formula; symmetry; case; theory; result; experimental value
MgAg8Ga2; C2/m; -; DFT (r2SCAN); "elastic constant (C11) 130 GPa; elastic constant (C12) 86.5 GPa; elastic constant (C13) 58.3 GPa; elastic constant (C22) 110 GPa; elastic constant (C23) 88.3 GPa; elastic constant (C33) 141 GPa"; -
FePd2Cu5; Pbam; -; DFT (r2SCAN); formation energy -0.1 eV/atom; -
PbNpZrO6; P-31c; -; DFT (r2SCAN); "electron density of states mass 12 m_e; effective density of conduction states at 300 K 1e+21 per cm³; distance to the next conduction band of its spin 0.00 eV; distance to the conduction bottom of the other spin 0.12 eV; hole mass 3.0 m_e; hole density of states mass 1.7 m_e"; -
Ba3Mg2As4; C2/m; -; hybrid DFT (HSE06); calculated band gap 0.1 eV; -
CsCm2Ti2NbO10; Cm; -; DFT (r2SCAN); "energy above hull 47 meV/atom; cohesive energy 6.50 eV/atom; density 7.10 g/cm³; net moment 0.00 μB per formula unit; formation energy with spin-orbit coupling -3.210 eV/atom"; -
SrMgVF6; P-31c; -; r2SCAN+U; Curie Weiss temperature -0.88 K; -
Ag3O; P21/m; -; DFT (r2SCAN); "plasma frequency 3.30 eV; rms Fermi velocity 6.94 ×10⁵ m/s; resistivity times mean free path 31.6 ×10⁻¹⁶ Ω m²; lowest plasma frequency 2.03 eV; highest plasma frequency 4.75 eV; resistivity times mean free path along best axis 15.2 ×10⁻¹⁶ Ω m²"; -
LaIrF7; P21/c; -; DFT (r2SCAN); "mean Bader basin volume (La) 17.8 Å³; mean Bader basin volume (Ir) 12.2 Å³; mean Bader basin volume (F) 15.1 Å³"; -
Li16Ta2ON8; R-3; -; r2SCAN shifted to the HSE06 gap; "refractive index at long wavelengths 2.10; electronic permittivity 4.39; refractive index at 589 nm 2.16; birefringence at long wavelengths 0.013; birefringence at 589 nm 0.017; Abbe number 23"; -
C14H24F4N4Ti; P-1; -; r2SCAN+rVV10; "electron density of states mass 22 m_e; effective density of conduction states at 300 K 2.6e+21 per cm³; distance to the next conduction band 0.05 eV; hole mass 7.2 m_e; hole density of states mass 10 m_e; effective density of valence states at 300 K 7.9e+20 per cm³"; -
V2GaN MAX phase; -; -; DFT (r2SCAN); "interband ε2 (0.5 eV) 48; interband ε2 (0.75 eV) 35; interband ε2 (1 eV) 29; interband ε2 (1.25 eV) 26; interband ε2 (1.5 eV) 27; interband ε2 (2 eV) 20"; -
La2RhIrP2O2; P-4m2; -; DFT (r2SCAN); "elastic constant (C11) 201 GPa; elastic constant (C12) 57.1 GPa; elastic constant (C13) 79.1 GPa; elastic constant (C33) 141 GPa; elastic constant (C44) 45.5 GPa; elastic constant (C66) 49.9 GPa"; -
ordered Sr0.75Ca0.25Se; P4/mmm; -; r2SCAN+rVV10; "electron density of states mass 0.92 m_e; effective density of conduction states at 300 K 2.2e+19 per cm³; distance to the next conduction band 0.00 eV; hole mass 0.82 m_e; hole density of states mass 1.6 m_e; effective density of valence states at 300 K 5.1e+19 per cm³"; -
garnet-type Na1.5Li1.5FeF6; -; -; r2SCAN+U; "shear modulus 25.3 GPa; Young's modulus 64.6 GPa; Poisson ratio 0.28; density 3.06 g/cm³; hydrostatic bulk modulus 48.1 GPa; universal anisotropy index 0.02"; density = 2.995 g/cm³ (garnet, powder, experimental density, not X-ray)
AgZn4Al5; C2/m; -; DFT (r2SCAN); "wavelength (dip in reflectance) 560 nm; reflectance (dip in reflectance) 74 %"; -
Ba5Sb2; C2/c; Mössbauer hyperfine parameters of 121Sb; r2SCAN+rVV10; isomer shift against InSb (Sb) 1.04 mm/s; -